Computed values

ZrPd₆Zn [P4/mmm], neutral interstitial O (Oᵢ), supercell size: 32 atoms; r²SCAN+rVV10; density of states within about 0.4 eV of the Fermi level: 0.515 states/eV per atom
C40 CrSi₂ [P6₂22], Hf replacing Cr (Hf_Cr), 1/9 substitution; hybrid DFT (HSE06); theoretical widest gap near the Fermi level: 0.360 eV [lab value: undoped CrSi2 (P6222): band gap 0.3 eV (approximate value)]
PbZrO3 [Imma], neutral Pb-on-Zr antisite, 30-atom cell, from the pure elements; DFT (r2SCAN); formation energy: 8.29 eV
MoNi₅ [F4̄3m], Fe replacing Mo (Fe_Mo), 1/4 substitution; hybrid DFT (HSE06); density of states within about 0.4 eV of the Fermi level: 0.386 states/eV per atom; spin polarisation near the Fermi level: 2.94 %; net spin moment of the cell: 12.96 μB; largest spin moment on one atom: 3.715 μB
In₂GaAlAs₄ [P3m1], Cd replacing In (Cd_In) (site 1 of 2), 1/8 substitution; DFT (r2SCAN); lattice constant a: 4.132 Å; lattice constant c: 13.79 Å; mean distance from the doped site to its 4 nearest neighbours: 2.600 Å; change in volume per atom: -0.408 %
VMo2, (010) film, about 11 Å thick ({110} on the underlying cubic axes), with Cr for the outermost V; rMS-RPBEl; work function: 4.35 eV
CoAl₅ [I4/mcm], neutral vacancy on the Al sublattice (V_Al) (9-fold site), supercell size: 24 atoms; DFT (PBEsol); density of states within about 0.4 eV of the Fermi level: 0.365 states/eV per atom
Be2La2O5 [C2/c], N substituting for O (site 3 of 4), 1 in 20; BEEF-vdW; net spin moment of the cell: 1 μB; largest spin moment on one atom: 0.485 μB
Zr₅Si₂As [Fmmm], neutral vacancy on the As sublattice (V_As), supercell size: 32 atoms; DFT (PBEsol); density of states within about 0.4 eV of the Fermi level: 0.897 states/eV per atom
YCu₃Al₂ [P6/mmm], neutral vacancy on the Al sublattice (V_Al), 54-atom supercell, elemental reference states; mBEEF (remark: doubtful: it includes the strain energy of another functional's geometry); formation energy: 1.85 eV
NiCu₂Al [R3m], (112̄0) surface, 7.9 Å slab; EAM (force field); surface energy: 1.56 J/m2
Zr₆ZnSb₂ [P6̄2m], (101̄0) surface, 13.2 Å slab; DFT (r2SCAN); work function: 3.66 eV